DFT results

Formula & Symmetry & System & Method & Result \\
\hline
Ni8Al & I4/mmm & on the lattice of Cr8Al & DFT (PBEsol) & average nearest-neighbor distance ⟨d$_{NN}$⟩ 2.450 angstrom; ⟨d⟩ from the Ni site to its 14 NNs 2.620 angstrom \\
AlSn$_2$TaO$_6$ & Fm$\bar{3}$m, No. 225 & in the ScSn$_2$TaO$_6$ lattice & r2SCAN meta-GGA & average nearest-neighbor distance ⟨d$_{NN}$⟩ 2.190 angstrom; ⟨d⟩ from the Al site to its 6 NNs 2.017 angstrom \\
indium(III) chloride (InCl$_3$) & - & 2D sheet, in the InBr$_3$ lattice & HSE06 hybrid DFT & average nearest-neighbor distance ⟨d$_{NN}$⟩ 2.568 angstrom; thickness between the outermost atoms 2.836 angstrom; ⟨d⟩ from the Cl site to its 2 NNs 2.568 angstrom \\
CoGeO$_2$ & Cm, No. 8 & in the MnGeO$_2$ lattice & r2SCAN+rVV10 & average nearest-neighbor distance ⟨d$_{NN}$⟩ 1.914 angstrom; ⟨d⟩ from the Co site to its 4 NNs 2.054 angstrom \\
CrNb4 & I4/m & on the lattice of TaNb4 & r2SCAN meta-GGA & average nearest-neighbor distance ⟨d$_{NN}$⟩ 2.773 angstrom; ⟨d⟩ from the Cr site to its 8 NNs 2.773 angstrom \\
CrGeAl2 & I4/mmm & +1.8% shear strain between [100] and [001] & DFT (PBEsol) & average nearest-neighbor distance ⟨d$_{NN}$⟩ 2.649 angstrom; shortest bond length from Al to its first coordination sphere 2.645 angstrom; maximum first-shell Al–neighbour separation r$_{max}$ 2.792 angstrom \\
Fe4CoIn2 & R-3m & - & DFT (PBEsol) & average nearest-neighbor distance ⟨d$_{NN}$⟩ 2.452 angstrom; length of lattice vector a 4.207 angstrom; lattice parameter c 18.31 angstrom; ⟨d⟩ from the In site to its 14 NNs 2.796 angstrom \\
BaAgAsO$_4$ & P$\bar{4}$2c, No. 112 & in the BaAgPO$_4$ lattice & r2SCAN meta-GGA & average nearest-neighbor distance ⟨d$_{NN}$⟩ 1.901 angstrom; ⟨d⟩ from the As site to its 4 NNs 1.696 angstrom \\